HSE gives the (10-10) surface of Nb2FeGa3 (P63/mmc) (8.7 Å film) (remark: doubtful) a highest spin magnetic moment among all atomic sites of 2.758 μB. GGA-PBEsol predicts that KMnCl3(100) surface (P4/mbm, No. 127) (6.9 Å thin film) (remark: not the ground state) has a highest spin magnetic moment among all atomic sites of 4.388 μB. BEEF-vdW predicts that Gd3Pd3CdSn2 (Amm2) has a highest spin magnetic moment among all atomic sites of 6.786 μB. vdW-DF2 predicts that a neutral yttrium vacancy (V(Y)) in a sheet of YHBrI (36-atom supercell) (remark: doubtful: differences from other cells or methods may come from unequal k-meshes, smearings or other settings) has a highest spin magnetic moment among all atomic sites of 0.202 μB. TASK predicts that Ba3UAgS6 (R-3c, No. 167) has a highest spin magnetic moment among all atomic sites of 1.376 μB. GGA-PBEsol gives RbCaVCl6 (P312, No. 149) a highest spin magnetic moment among all atomic sites of 1.696 μB. HSE gives Cs2NaFeH6(11-20) surface (P-3m1, No. 164) (9.2 Å thin film) a highest spin magnetic moment among all atomic sites of 0.971 μB. PBEsol+U gives Y3VO6 (R-3, No. 148) a highest spin magnetic moment among all atomic sites of 1.871 μB.